Simulation summary

Ga_In point defect close to the interface of amorphous HfO2 on amorphous In2O3, 3.1 Å into the amorphous In2O3 from interface 1 by HISS (remark: one site in one model; a metastable level in HSE06; the glass itself may hold the carrier; the same calculation in HSE06 missed its lab check) => transition level above valence band of amorphous In2O3 (+2/+1) 2.71 eV